Simulation summary

GGA-PBE gives TaWMo2As2P2 (space group Pm) (1 + 1 superlattice) a mean atomic volume of 15.8 Å³ per atom.